HSE06 + transition-state theory with a kT/h prefactor gives Si dangling bond back-bonded to one Ge, one O and one Si near the interface of HfO₂/SiO₂ on Si₀.₅Ge₀.₅(001) pseudomorphically strained to Si (0.4 Å into the Si0.5Ge0.5 from interface 4, the lower (001) face of Si0.5Ge0.5 against SiO2, total charge 0, reaction: among the atoms of Si• + HF, a step that breaks Hf-F and forms Si-F) (remark: one path at one site in one model; a more direct path may be much lower; the products have a lower arrangement; not checked against measurements) a log10(reverse rate / 1 s⁻¹) at 125 °C of 3.0 and a log10(reverse rate / 1 s⁻¹) at 400 °C of 7.3.